At the HSE06 level, silicon ad-atom on a free-standing WSi₂N₄ sheet one layer thick shows a stable charge state at midgap Fermi level of 0.00 e, a largest stable q (signed) of 1 e and a smallest stable q (signed) of -1 e.
At the rev-vdW-DF2 level, the W_Hf + V_S complex in suspended monolayer 1T-HfS₂ (remark: a further charge may be stable) shows a stable charge state at midgap Fermi level of 1 e.
At the rev-vdW-DF2 level, the Cl adatom on freestanding monolayer 2H-MoS₂ under 4% biaxial tensile strain shows a stable charge state at midgap Fermi level of 0.00 e.
At the HSE06 level, substitutional defect As_Se in an unsupported 1T-SnSe₂ sheet one monolayer thick shows a stable charge state at midgap Fermi level of 1 e, a largest stable q (signed) of 1 e and a smallest stable q (signed) of -1 e.